Crystal, Case, Functional, Remark, "Core-level Al 2p3/2 binding energy (from the vacuum level of the adsorbate-free surface, calibrated to one measured line) [eV]"
bare amorphous Al2O3, "surface Al atom (bonded to 4 O; 2.4 Å below the adsorbate-free surface's top heavy atom) beside intact adsorbed AlCl3, coverage 0.90 per nm²", HSE06 ΔSCF on r2SCAN+rVV10 geometries, "its lab check passed, but had no case like this; one small patch, and a learned potential made the glass; partly dissociated, with a bond stretched by over 18%; its calibration, in a metal, may not carry over; a bond of the surface opens", 80.58